Calculated properties

formula, case, theory, remark, result
"reconstructed amorphous InGaZnO₄ with OH, then OH replaced by F at 6.9 per nm²", "recoil ejection of GaF from the surface, kick along the outward normal to the group GaF as a whole with ligands that it shared with its neighbours, which has 3 Ga-O, 1 Ga-F and 1 F-In bonds to the surface and whose Ga lies 1.70 Å below the highest atom, 1.16 nm² cell at 0 K, one trajectory after a recoil of 14.17 eV, the departing fragment being the kicked atoms with any ligands that hung on them, less any that have broken away", r2SCAN molecular dynamics, a learned potential made the glass, "perpendicular kinetic energy of the ejecting fragment, t = 96.14 fs 2.15 eV; perpendicular kinetic energy of the ejecting fragment, t = 120.14 fs 1.97 eV; perpendicular kinetic energy of the ejecting fragment, t = 146.6 fs 1.45 eV; perpendicular kinetic energy of the ejecting fragment, t = 180.91 fs 1.09 eV; perpendicular kinetic energy of the ejecting fragment, t = 218.61 fs 0.67 eV; perpendicular kinetic energy of the ejecting fragment, t = 260.04 fs 0.67 eV"
"monoclinic HfO₂(-111):S (5.3 S per nm² in place of O, initially bare)", "recoil ejection of HfS3 from the surface, 17.5 eV recoil along the outward surface normal applied to HfS₃ as a unit, bridging ligands included, 3 Hf-O and 5 S-Hf surface bonds, Hf 1.44 Å beneath the topmost atom, 1.31 nm² supercell, T = 0 K, single MD trajectory, fragment taken as the kicked atoms with any ligands carried along, less any that detached", r2SCAN molecular dynamics, -, "perpendicular kinetic energy of the ejecting fragment, t = 15.54 fs 14.63 eV; perpendicular kinetic energy of the ejecting fragment, t = 34.06 fs 10.02 eV; perpendicular kinetic energy of the ejecting fragment, t = 53.74 fs 6.69 eV; perpendicular kinetic energy of the ejecting fragment, t = 77.72 fs 4.47 eV; perpendicular kinetic energy of the ejecting fragment, t = 107.72 fs 4.31 eV; perpendicular kinetic energy of the ejecting fragment, t = 137.72 fs 3.26 eV"
dimerized Si₀.₅Ge₀.₅(100) (2×1) precovered with one H per dimer atom and loaded with an additional 2.4 HCl per nm², "recoil ejection of Cl from the surface, kick along the outward normal to the Cl atom, which has 1 Cl-Si bond to the surface and is outermost, 1.22 nm² cell at 0 K, one trajectory after a recoil of 4.203 eV, the departing fragment being the kicked atoms with any ligands that hung on them, less any that have broken away", r2SCAN molecular dynamics, -, "perpendicular kinetic energy of the ejecting fragment, t = 10.71 fs 3.66 eV; perpendicular kinetic energy of the ejecting fragment, t = 23.46 fs 2.51 eV; perpendicular kinetic energy of the ejecting fragment, t = 38.86 fs 1.29 eV; perpendicular kinetic energy of the ejecting fragment, t = 69.66 fs 0.10 eV; perpendicular kinetic energy of the ejecting fragment, t = 131.26 fs 0.00 eV; perpendicular kinetic energy of the ejecting fragment, t = 243.46 fs 0.02 eV"
Cl-modified Al(110) (13.3 Cl nm⁻² added to the bare surface), "recoil ejection of AlCl from the surface, kick along the outward normal to the group fragment of 1 Al and 1 Cl as a whole with ligands that it shared with its neighbours, which has 6 Al-Al and 1 Cl-Al bonds to the surface and whose Al lies 5.69 Å below the highest atom, 0.90 nm² cell at 0 K, one trajectory after a recoil of 6.039 eV, the departing fragment being the kicked atoms with any ligands that hung on them, less any that have broken away", r2SCAN molecular dynamics, "may be off, as the trajectory didn't conserve energy well", "perpendicular kinetic energy of the ejecting fragment, t = 202.88 fs 0.53 eV; perpendicular kinetic energy of the ejecting fragment, t = 245.74 fs 0.38 eV; perpendicular kinetic energy of the ejecting fragment, t = 311.96 fs 0.22 eV; perpendicular kinetic energy of the ejecting fragment, t = 397.67 fs 0.05 eV; perpendicular kinetic energy of the ejecting fragment, t = 471.69 fs 0.27 eV; perpendicular kinetic energy of the ejecting fragment, t = 534.02 fs 0.24 eV"